DFT results

Within PBE0-D3(BJ) on r²SCAN+rVV10 geometries, one H2O molecule in GeO2 in the amorphous state (bottleneck of one cell, d(center–nearest atom) = 2.01 Å in the unperturbed host, guest–host d_min = 1.93 Å for H···O) (remark: not checked against measurements; a learned potential made the glass; one of the path's saddles is unconfirmed, so the barrier may be too low; a lower path may be missing) is found to have a barrier to permeation (highest point of the easiest path through the glass, relative to the free gas) of 0.04 eV and a barrier to diffusion (highest point of the easiest path through the glass, relative to the lowest site) of 1.18 eV.
the reaction Hf(MeCp)(CH3)* → Hf(CH3)* + (MeCp)* on Si-terminated HfSi(210) (axes b < c < a) was studied in optB88-vdW//rev-vdW-DF2 (remark: this method puts whole depositions too far uphill), where its reaction energy (each species adsorbed separately) equals 1.39 eV.
Within RPBE + defect scattering theory, a complex of the C interstitial and an Al-site vacancy (C_i–V_Al) in orthorhombic AlCu3 in Pmmn, no. 59 (cell chosen so that a < b) (remark: not checked against measurements; only metastable, as the same atoms are lower as a pair; another form has nearly the same energy) is found to have a residual resistivity in the dilute limit (averaged over directions) of 11.3 μΩ cm per at.%.
Within LAK on r²SCAN geometries, an O atom (bonded to 1 In and 2 Zn at 1.89 to 2.13 Å) in amorphous indium gallium zinc oxide with an atomic ratio of In:Ga:Zn = 1:1:2 (quenched, defect-free, sample ID 8) (remark: such values missed their lab check; a learned potential made the glass) is found to have a quadrupole coupling C_Q of ¹⁷O of -2.61 MHz.
The reaction Al* + 3 F* + 2 CO(g) → Al vacancy + AlF3(CO)2(g) at a top Al atom (originally bonded to 5 F) on α-AlF3(11-20) (1.39 nm² cell) was studied in RPBE//r²SCAN+rVV10 (remark: not checked against measurements), where its overall reaction energy per atom removed equals 1.52 eV.
Within r2SCAN, interstitial Ag in zinc-blende AlP in F-43m is found to have a Bader charge of the Ag atom (defect charge +1) of -0.01 e.
Within r²SCAN on PBEsol geometries, ruthenium atoms randomly occupying tantalum lattice sites in cubic Ta in Im-3m, no. 229 (concentration of 12.0 per 100 host sites) is found to have a density of states at the Fermi level of 0.88 states/(eV atom).
Within RPBE//rev-vdW-DF2, atomic H adsorbed on Ru(10-15) precovered with 1.2 dmbd per nm² (1.69 nm² cell, dmbd: 2,3-dimethylbutadiene) (remark: the same calculation in rev-vdW-DF2 missed its lab check on clean surfaces; the clean surface's cell may differ in width) is found to have a change in adsorption energy from the clean surface (positive if weaker) of -0.04 eV.
B at the Be position (BBe) in wurtzite BeO (total spin moment of 0 μB in the +1 charge state and 1 μB in the 0 charge state) was studied in r2SCAN (remark: one charge is never the lowest (negative U); one vibration describes it poorly; from an extrapolated curve; such barriers missed their lab check, and real ones can be far lower), where its classical capture barrier from the configuration-coordinate curves (electron capture at charge +1) equals 0.51 eV, its Marcus capture barrier (electron capture at charge +1) equals 0.35 eV and its Marcus capture barrier (hole capture at charge 0) equals 0.89 eV.
Within r²SCAN+rVV10, a surface Ti atom (bonded to 2 F and 4 O, and to N of the adsorbate; 1.3 Å below the adsorbate-free surface's top heavy atom) beside intact adsorbed pyridine on fluorine-terminated anatase TiO2(101) (5.2 terminal F/nm², 5.2 bridging F/nm²) (areal coverage of 0.86 per square nanometer) is found to have a shortest bond length Ti-F of 1.77 Å, a longest bond length Ti-F of 1.94 Å, a shortest bond length Ti-O of 1.90 Å, a longest bond length Ti-O of 2.46 Å and a bond length Ti-N (to the adsorbate) of 2.28 Å.
One impact of a neutral 25 eV Kr atom on bare Mo(110) surface (perpendicular incidence, nominal impact point 0.1 Å from the topmost Mo, incidence axis 0.10 Å from Mo in the top layer and 1.47 Å from Mo 2.1 Å below that layer, T_s = 0 K, depth zero at the host's topmost atom and increasing into the bulk) was studied in r²SCAN molecular dynamics (remark: one trajectory, not a mean), where its depth of the projectile (at 1.3 fs) equals -4.30 Å, its depth of the projectile (at 9.8 fs) equals -3.65 Å, its depth of the projectile (at 18.4 fs) equals -3.00 Å, its depth of the projectile (at 27 fs) equals -2.35 Å, its depth of the projectile (at 36.4 fs) equals -1.72 Å and its depth of the projectile (at 41 fs) equals -1.52 Å.
Within HSE06 on r²SCAN geometries, a Ga atom (bonded to 4 O; 3.20 Å from the defect) at an O vacancy holding two H (charge +2; as one H on metal and a hydroxyl; the missing O was bonded to 1 Ga and 3 Zn; nearest metals Ga at 1.8 Å, Zn at 1.9 Å, Zn at 2.5 Å, Ga at 3.2 Å and Zn at 3.2 Å) in amorphous GaZnO_x (Ga/Zn = 1/5) (remark: such values missed their lab check; a learned potential made the glass) is found to have a quadrupole coupling C_Q of ⁷¹Ga of 26.9 MHz.